First-principles data

According to r2SCAN, neutral vanadium on the chromium site in TiV2Cr (P4/mmm, No. 123) (32-atom cell, from the pure elements) has a ΔEf of -0.1 eV.
At the PBEsol level, the (11-20) surface of InAlSbAs (P3m1) (4.3 Å film) shows a surface energy σ of 0.5 J/m².
At the PBEsol level, DyAgSn (P6_3mc, No. 186) (remark: doubtful: the run may have ended in a false, metastable or unconverged electronic or spin state) shows a density of states within about 0.2 eV of the Fermi energy of 2.350 states/eV per atom, a near-EF spin polarization of -90.23 % and a largest atomic spin magnetic moment of 4.630 μB.
At the r2SCAN level, iron at the bismuth position (9-fold site) in La7Bi3N2 (I4/mmm, No. 139) (1 in 6) shows a substitution energy of 4.1 eV.